1. GeSi5C6 (P31m): HSE06@PBE calculated lowest direct band-gap energy E_dir 3.280 eV
2. ordered W0.25Mo0.75S2, 2D sheet, uniaxial strain ε_xx = +3%, x ∥ shortest lattice vector: GFN1-xTB (tight binding) hole effective mass (harmonic mean over directions) 1.075 m0, strain energy E_s 6.934 meV atom⁻¹, uniaxial stress as force per unit width (positive for tension) 2.329 N/m
3. ordered W0.25Mo0.75N (Fmm2), -1.6% [010] uniaxial strain: DFT-PBEsol lattice constant a 5.702 Å, b-axis lattice constant 5.602 Å, c 9.899 Å, crystal density 11.09 g/cm³, avg. NN distance r_NN 2.151 Å, smallest first-neighbour distance of molybdenum 2.144 Å
4. InZnLa6C2 (P4/mmm): SevenNet-0 (machine-learned potential) G_H 16.35 GPa, Hill-averaged Young's modulus 44.31 GPa, elastic stiffness c11 89.15 GPa, elastic stiffness c12 33.30 GPa, elastic stiffness c13 31.42 GPa, elastic stiffness c33 88.35 GPa
5. NiFe2Pt3 (Pmm2): MACE-MPA-0 (machine-learned potential) K_0 214 GPa
6. Ti2CN (Cmmm): DFT (r2SCAN) near-Fermi-level density of states (DOS, window half-width ≈ 0.4 eV) 0.307 states/eV per atom
7. GeC3Si6 (Cm), biaxially strained by +2% in the (001) plane, cell otherwise fixed: DFT-PBE near-Fermi-level density of states (DOS, window half-width ≈ 0.2 eV) 0.105 states/eV per atom
8. Cd3SeTe2 (C222), -4.5% biaxial strain in the (100) plane: bond-order (force field) (remark: doubtful: it relaxed to a cell whose proportions differ from the given one's by over 8%) average volume per atom 27.4 Å³/atom
9. ordered AlP0.25As0.75 (Amm2): PBEsol+SOC hole effective mass (harmonic mean over directions) 0.237 m0
10. Ni3Zn3GaSb (Amm2), +1.2% biaxial strain in the (001) plane: DFT-PBEsol lattice constant a 4.276 Å, b-axis lattice constant 5.482 Å, c 9.285 Å, crystal density 8.602 g/cm³, avg. NN distance r_NN 2.517 Å, smallest first-neighbour distance of gallium 2.491 Å
11. SnTiBa2O6 (Fm-3m): MACE-MPA-0 (machine-learned potential) longitudinal sound velocity v_l (polycrystalline) 6.425 km/s, polycrystalline shear wave velocity 3.783 km/s, Debye temperature from elastic constants 520.8 K
12. ordered Sc0.25In0.25Al0.5N (I-4): PET-OMAD-S (machine-learned potential) K_0 164 GPa
13. Fe2OSeI2 (P4mm): DFT-PBE average volume per atom 22.6 Å³/atom
14. WMoCo6 (P-6m2), +1% biaxial strain in the (0001) plane: RPBE near-Fermi-level density of states (DOS, window half-width ≈ 0.2 eV) 0.730 states/eV per atom, spin polarisation of the electronic states near the Fermi level -10.69 %, largest atomic spin magnetic moment 0.315 μ_B
15. Sb2GaP2As (Imm2), in the In2GaP2As lattice: DFT-PBEsol calculated E_g 0.00 eV
16. cesium (Fm-3m): DFT (r2SCAN) (remark: doubtful) lattice constant a 7.890 Å, minimum distance from Cs to any other atom 5.579 Å